{"formula": "β-TiCu₄", "xc": "vdW-DF-cx", "density of states within about 0.4 eV of the Fermi level [states/eV per atom]": 0.416}
{"formula": "Sc₂ZrPd₃", "sg": "#123", "case": "neutral vacant zirconium site, 24 atoms per supercell", "xc": "r2SCAN+D3(BJ)", "density of states within about 0.4 eV of the Fermi level [states/eV per atom]": 0.718}
{"formula": "W", "sg": "Pm-3n", "case": "Cr substituting for W (12-fold site), 1 in 32", "xc": "vdW-DF-cx", "density of states within about 0.4 eV of the Fermi level [states/eV per atom]": 0.466}
{"formula": "MoPtNi₄", "sg": "#216", "case": "neutral vacant platinum site, 24 atoms per supercell", "xc": "DFT (r2SCAN)", "density of states within about 0.4 eV of the Fermi level [states/eV per atom]": 0.989}
{"formula": "Sc₃Pt₄In", "sg": "#166", "case": "neutral vacant indium site, 32 atoms per supercell", "xc": "hybrid DFT (HSE06)", "density of states within about 0.4 eV of the Fermi level [states/eV per atom]": 0.423}
{"formula": "C40 NbSi₂", "sg": "#181", "xc": "r2SCAN+rVV10", "density of states within about 0.4 eV of the Fermi level [states/eV per atom]": 0.304}
{"formula": "Rh₂Cd₅", "sg": "#55", "case": "neutral vacant cadmium site (site 3 of 3), 28 atoms per supercell", "xc": "DFT (r2SCAN)", "density of states within about 0.4 eV of the Fermi level [states/eV per atom]": 0.339}
{"formula": "VZn3Ga3", "sg": "R-3m", "case": "neutral V interstitial, 28-atom cell", "xc": "hybrid DFT (HSE06)", "density of states within about 0.4 eV of the Fermi level [states/eV per atom]": 0.259}
{"formula": "CaAgAl₆", "sg": "#123", "case": "substitutional germanium impurity at the aluminum site (4-fold site), 1/24 substitution", "xc": "HSEsol+SOC", "density of states within about 0.4 eV of the Fermi level [states/eV per atom]": 0.220}
{"formula": "RhCu₅Al₆", "sg": "#65", "xc": "GAM", "density of states within about 0.4 eV of the Fermi level [states/eV per atom]": 0.177}
{"formula": "BaCu3O4", "sg": "Cmmm", "case": "Li substituting for Cu (site 1 of 2), 8.33% Li", "xc": "DFT (PBEsol)", "remark": "doubtful: the moment doesn't fit the electron count, so bands are partly filled on this k-mesh", "density of states within about 0.4 eV of the Fermi level [states/eV per atom]": 0.318, "spin polarisation near the Fermi level [%]": 11.52, "net spin moment of the cell [μB]": 2.67, "largest spin moment on one atom [μB]": 0.262}
{"formula": "WMoCuAl9", "sg": "P312", "case": "neutral Mo-on-Al antisite (site 2 of 4), 36-atom cell", "xc": "r2SCAN+SOC", "density of states within about 0.4 eV of the Fermi level [states/eV per atom]": 0.374}